Simulation summary

formula, system, theory, remark, core-level Ru 3d5/2 binding-energy shift (relative to the substrate's own line) [eV], initial-state part of the Ru 3d5/2 shift (relative to the substrate's own line) [eV], final-state (screening) part of the Ru 3d5/2 shift (relative to the substrate's own line) [eV]
clean RuAl(110) surface, "surface Ru atom (bonded to H, 6 Al and 4 Ru, and to C and Hf of the adsorbate; 0.2 Å above the adsorbate-free surface's top heavy atom) beside reacted HfCp(NMe2)3 (split into C11H22HfN3 (on Al and Ru) and H (on Ru)), coverage 1.00 per nm²", r2SCAN ΔSCF on r2SCAN+rVV10 geometries, "its lab check passed, but had no case like this; other products may be lower", 0.73, 0.54, 0.19